Sr₂MgTeO₆ [R3̄, No. 148]
functional: r2SCAN meta-GGA
formation energy per atom: -2.5 eV/atom

Sc₄HfSiO₄(AsO₄)₄ [Imma, No. 74]
functional: r2SCAN meta-GGA
elastic shear modulus: 82 GPa
Young's modulus of elasticity: 214 GPa